GdTiB2O6 [No. 2] by r²SCAN+U => ΔHf -3.16 eV atom⁻¹
Sr2CoTaO6 [P63/mmc], (10-10) surface, no spin by r2SCAN (remark: may be polar) => E_surf 1.86 J m-2